Calculated properties

1. Ga₆Cu₆Zr (space group #71), Mn-on-Cu substitution (site 1 of 2), 8.33% Mn: PBEsol+DMFT maximum dynamically screened moment of a d shell in the paramagnetic state 3.021 Bohr magnetons, max. instantaneous d moment 3.279 Bohr magnetons
2. D019 InTi₃ (space group #194), As-on-In substitution, 16.7% As: MN15-L mean density of states in a window of roughly ±0.4 eV centred on EF 0.982 states/eV per atom
3. InLa₄Te₃ (space group #139), neutral Te vacancy (site 1 of 2), 32-atom cell, from the pure elements: r2SCAN+D3(BJ) defect formation energy 4.8 eV
4. VW₃S₇Se (space group #6), neutral S vacancy (site 1 of 7), 24-atom cell: r2SCAN+D3(BJ) mean density of states in a window of roughly ±0.4 eV centred on EF 0.204 states/eV per atom, spin polarisation in the vicinity of the Fermi level -16.63 %, net spin magnetic moment per cell 1.538 Bohr magnetons, maximum local spin moment 0.904 Bohr magnetons
5. HfCl₂ (hafnium(II) chloride) (space group #8): HSE06+D3(BJ) calculated bandgap energy 1.3 eV
6. FeRu₃Sc₄ (space group #139): MACE-MPA-0 (machine-learned potential) (remark: without LO-TO splitting) highest Γ-point phonon frequency 255 cm⁻¹
7. CaAu5GaGe (space group Imm2): SevenNet-0 (machine-learned potential) enthalpy of formation -0.4 eV atom⁻¹
8. Ga₅InP₂As₄ (space group #8), neutral antisite In on the Ga sublattice (site 2 of 5), 36-atom cell: OFR2 calculated maximum bandgap in the neighbourhood of the Fermi energy 0.682 eV, calculated occupied-unoccupied gap 0.682 eV
9. Rh4Ni5 (space group I4/mmm), (100) surface, 11.6 Å film: PBEsol total magnetic moment per atom 0.6 μ_B/atom
10. (110) GaCu₂Y₂ surface (space group #65), 11.6 Å film: HSE06 mean density of states in a window of roughly ±0.2 eV centred on EF 0.366 states/eV per atom
11. Rh₂NiCr (space group #123): OFR2 (remark: doubtful) total magnetic moment per atom 0.2 μ_B/atom
12. (010) brookite titanium(IV) oxide surface (space group #61), 4.6 Å film: PBEsol surface energy γ 0.8 J m-2 [expt.: TiO2 (brookite, Pbca): mean surface energy = 1 J/m² (calorimetry)]